Formula; Symmetry; System; Method; Result
black ZnP2; -; point defect Mn_i; the study of a defect (r²SCAN, against HSE06's band edges); "defect formation energy E_f (EF at midgap, most favorable chemical potentials) 2.18 eV; energy to form the interstitial from its elemental reservoir at a mid-gap Fermi level 1.46 eV"
InGa7O12; P-1; N on O's site; the study of a defect (r²SCAN, against HSE06's band edges); defect formation energy E_f (EF at midgap, most favorable chemical potentials) 2.12 eV
La3InO6; Cmc21; point defect v_O; the study of a defect (r²SCAN, against HSE06's band edges); defect formation energy E_f (EF at midgap, most favorable chemical potentials) 0.06 eV
monoclinic Y2MoO6; -; point defect As_i; the study of a defect (r²SCAN, against HSE06's band edges, with one trapped carrier's self-interaction removed); "defect formation energy E_f (EF at midgap, most favorable chemical potentials) 1.79 eV; energy to form the interstitial from its elemental reservoir at a mid-gap Fermi level 1.79 eV"
ordered Cd0.5Zn0.5Te; I-42d; point defect Ag_Zn; the study of a defect (r²SCAN+rVV10, against HSE06's band edges); defect formation energy E_f (EF at midgap, most favorable chemical potentials) 0.14 eV
verbeekite (PdSe2); -; point defect Mg_i; the study of a defect (r²SCAN, against HSE06's band edges); "defect formation energy E_f (EF at midgap, most favorable chemical potentials) 1.31 eV; energy to form the interstitial from its elemental reservoir at a mid-gap Fermi level -1.45 eV"
As2Se2S; C2/m; interstitial Na; the study of a defect (r²SCAN+rVV10, against HSE06's band edges); "defect formation energy E_f (EF at midgap, most favorable chemical potentials) 0.42 eV; energy to form the interstitial from its elemental reservoir at a mid-gap Fermi level -1.84 eV"
HgCd2O3; R-3m; point defect N_O; the study of a defect (r²SCAN, against HSE06's band edges); "defect formation energy E_f (EF at midgap, most favorable chemical potentials) 4.14 eV; formation energy of the defect on its preferred site (Fermi level at midgap, most favourable chemical potentials) 4.14 eV"